OBO/Ir(211) / rev-vdW-DF2 / shortest O–Ir bond length between adsorbate and surface: 2.09 Å / shortest B–Ir bond length between adsorbate and surface: 2.39 Å / d(O–B) in the adsorbate: 1.30 Å